Calculated properties

RbSbO2 (space group C2/c)
functional: optB88-vdW
remark: doubtful: it includes the strain energy of another functional's geometry
formation enthalpy: -1.6 eV atom⁻¹

PtNi5 (space group P-6m2), +1.5% equibiaxial strain in (0001)
functional: PBEsol+DMFT
maximum long-time d-shell magnetic moment in the paramagnetic phase: 0.431 μB
maximum equal-time d-shell moment: 1.050 μB
QP mass enhancement: 2.495